DFT results

crystal & case & functional & remark & result \\
\hline
α-cristobalite SiO2(101) with 4.9 single silanols per nm² & reaction O-WF5* + AlEt3 → O-WEtF4* + AlEt2F (ligand swap with a co-reactant; following O-H* + WF6 → O-WF5* + HF; the grafted W is bonded to one O of the surface), 1.63 nm² cell & HSE06-D3(BJ)//r²SCAN+rVV10 & not checked against measurements; the saddle covers only part of the step & activation energy from the adsorbed state 0.63 eV; apparent activation energy (TS relative to the separated reactants) -0.69 eV; reverse reaction barrier relative to the adsorbed product state 1.35 eV; max(E_j − E_i) over all states i and later states j of the reaction path, including the desorbed state 1.49 eV \\
H/Si(111) at a coverage of one H on every top-layer Si atom & etch step (*Si)GeH(OH)2 + HF(g) + H2O(g) → *SiH + GeHF(OH)2(g) + H2O(g) (HF breaking the last Ge-Si back bond, with H2O as the proton's relay), A_cell = 1.15 nm² & RPBE//r²SCAN+rVV10 & r2SCAN+rVV10 missed its lab check on barriers & activation energy from the adsorbed state 1.95 eV; E(TS) − E(separated reactants) 1.35 eV; activation energy of the reverse reaction starting from the adsorbed products 1.86 eV; max(E_later − E_earlier) over all pairs of states on the reaction pathway, desorption included 2.00 eV \\